Calculated properties

[r2SCAN+rVV10] CsCdPuS3 [Cmcm]: computed VBM–CBM gap = 0.55 eV